Simulation summary

compound, symmetry, case, functional, remark, result
Ni2Cu4Al9, P-3m1, -, MS-PBEl, -, DOS within ~0.4 eV of E_F 0.232 states/eV per atom
Ca3Cu3Ga6Sn2Si, C2, pressurized to 3 GPa, LDA, -, DOS within ~0.4 eV of E_F 0.234 states/eV per atom
VAg5, P2/m, at 6 GPa, SOGGA, -, DOS within ~0.4 eV of E_F 0.630 states/eV per atom; max. atomic spin moment m_s 2.485 Bohr magnetons
Ta2CoAl3, P63/mmc, -, PBEsol, -, DOS within ~0.4 eV of E_F 0.687 states/eV per atom
HfMo3V2N6, P3m1, -, HSE06, -, DOS within ~0.4 eV of E_F 0.282 states/eV per atom
MoAsP, P2/c, using the NbAsP cell parameters, r²SCAN, -, DOS within ~0.4 eV of E_F 0.416 states/eV per atom
TaIrSi, Pnma, -, HSE06, -, DOS within ~0.4 eV of E_F 0.174 states/eV per atom; G_Hill 147.4 GPa; Young's modulus E in the Hill approximation 377.3 GPa; Poisson's ratio (Hill) 0.280; longitudinal sound speed in the polycrystalline material 5.626 km s⁻¹; polycrystalline transverse sound velocity 3.110 km s⁻¹
Ti3MoAl8, Cm, -, PBEsol, -, DOS within ~0.4 eV of E_F 0.510 states/eV per atom
Sc6Ru4FeCo, P4/mmm, "uniaxially strained by +3% along [100], zero transverse strain", optB88-vdW, -, DOS within ~0.4 eV of E_F 0.876 states/eV per atom; spin polarization near E_F -22.60 %; max. atomic spin moment m_s 1.746 Bohr magnetons
Ti2NbCu12, I4/m, -, v2-sregTM, -, DOS within ~0.4 eV of E_F 0.574 states/eV per atom
Cr6FePd5, Immm, -, SCAN+rVV10, -, DOS within ~0.4 eV of E_F 1.073 states/eV per atom; spin polarization near E_F 31.86 %; max. atomic spin moment m_s 3.009 Bohr magnetons
NaPb2Fe2N3, C2/c, -, MVS, -, DOS within ~0.4 eV of E_F 0.456 states/eV per atom
Sc6AlN7, I4/mmm, pressurized to 3 GPa, N12, -, DOS within ~0.4 eV of E_F 0.035 states/eV per atom
Hf8Ni4As3P, Cm, under biaxial strain of +0.75% in the (001) plane, HSE06, -, DOS within ~0.4 eV of E_F 0.450 states/eV per atom
Hf3ZrSe7Te, P3m1, -, r²SCAN+rVV10, -, DOS within ~0.4 eV of E_F 0.160 states/eV per atom
Mn3PtNi2, Pmma, -, rSCAN, -, DOS within ~0.4 eV of E_F 0.346 states/eV per atom; spin polarization near E_F -11.54 %; max. atomic spin moment m_s 3.882 Bohr magnetons
Ta2VSnSe8, P3m1, "ε_[11-20] = -1%, uniaxial", BEEF-vdW, -, DOS within ~0.4 eV of E_F 0.482 states/eV per atom; spin polarization near E_F 32.85 %; max. atomic spin moment m_s 1.303 Bohr magnetons
BaAgNiAl5, C2/m, "ε_[010] = +0.75%, uniaxial", r²SCAN, -, "DOS within ~0.4 eV of E_F 0.299 states/eV per atom; strain energy 0.360 meV per atom; σ (uniaxial, tension positive) 0.816 GPa"
CrAl3, I4/mmm, -, HSE06, -, DOS within ~0.4 eV of E_F 0.235 states/eV per atom; max. atomic spin moment m_s 3.442 Bohr magnetons
Cu2Bi2SnO4SeS, Cmcm, -, PBEsol, -, DOS within ~0.4 eV of E_F 0.169 states/eV per atom
Ti4ZnRh, P4/nmm, pressurized to 4 GPa, r²SCAN, -, DOS within ~0.4 eV of E_F 0.625 states/eV per atom
NbW3SSe7, P3m1, -, v2-sregTM, -, DOS within ~0.4 eV of E_F 0.228 states/eV per atom
Ba4TiRu3O12, R-3m, pressurized to 5 GPa, MS1, "doubtful: the average over energy may be far from the value at the Fermi level itself, and can even change the other way", DOS within ~0.4 eV of E_F 0.305 states/eV per atom; spin polarization near E_F -42.60 %
Sn3Si5C6Ge2, P3m1, under biaxial strain of +1.6% in the (0001) plane, rev-vdW-DF2, -, DOS within ~0.4 eV of E_F 0.129 states/eV per atom; strain energy 6.092 meV per atom; ⟨σ_∥⟩ (tension positive) 4.040 GPa
Pt5Ga3, Pbam, -, HSE06, -, DOS within ~0.4 eV of E_F 0.232 states/eV per atom
Au6In5, C2/m, "ε_[100] = -4.5%, uniaxial", BLYP, -, DOS within ~0.4 eV of E_F 0.333 states/eV per atom
LaMnRuP2, C2, -, HSE06, -, DOS within ~0.4 eV of E_F 0.418 states/eV per atom
HfTi3Co2Au2, Cm, pressurized to 15 GPa, mBEEF, -, DOS within ~0.4 eV of E_F 0.742 states/eV per atom
niobium diselenide (NbSe2), P6_3/mmc, under biaxial strain of -2% in the (0001) plane, r²SCAN+D3(BJ), -, DOS within ~0.4 eV of E_F 0.575 states/eV per atom; strain energy 9.824 meV per atom; ⟨σ_∥⟩ (tension positive) -3.802 GPa
La3Cu4Sn4, I-43m, using the La3Cu4Ga4 cell parameters, LDA, -, DOS within ~0.4 eV of E_F 0.596 states/eV per atom
MnAu2In, Pmmm, -, PBEsol, -, DOS within ~0.4 eV of E_F 0.512 states/eV per atom; highest phonon frequency at q = 0 for the cell used in the calculation 174.2 cm⁻¹; max. atomic spin moment m_s 3.893 Bohr magnetons
In4Al2N3As3, P3m1, pressurized to 6 GPa, PBEsol, -, DOS within ~0.4 eV of E_F 0.141 states/eV per atom